Calculated properties

Task: estimate the r²SCAN+rVV10 result for Cu2HfTe4 (space group R-3m).
Answer: theoretical band gap 0.00 eV